Crystal, Space group, System, Theory, Remark, Result
fcc Ni, -, Zr substitutional (ZrNi), GGA-PBEsol, the same calculation in RPBE missed its lab check, "trace of the relaxation volume tensor 9.1 Å3; biaxial strain coefficient of the formation energy, (111) plane, tensile strain positive -183 meV/%; formation energy change per unit tensile strain under [100] uniaxial stress -36 meV/%"
4H-SiC, No. 186, "Mo in an interstitial position (Mo_i), energetically preferred configuration in each charge state", HSE, not checked against measurements, "V_rel (q = 0) 13.9 Å3; slope of the defect formation energy versus biaxial strain in the (001) plane (tensile positive) for charge state 0 -518 meV/%; dE_f/dε (uniaxial stress ∥ [100], tensile ε > 0, q = 0) -205 meV/%"
cubic Rh, No. 225, "I in an interstitial position (I_i), ground-state configuration, I adjacent to 6 Rh", r²SCAN, "rough, from a coarse k-mesh", trace of the relaxation volume tensor 35.2 Å3
fcc Cu, -, Ti substitutional (TiCu), r²SCAN, the same calculation in PBEsol missed its lab check, "trace of the relaxation volume tensor 5.2 Å3; biaxial strain coefficient of the formation energy, (111) plane, tensile strain positive -68 meV/%; formation energy change per unit tensile strain under [100] uniaxial stress -9 meV/%"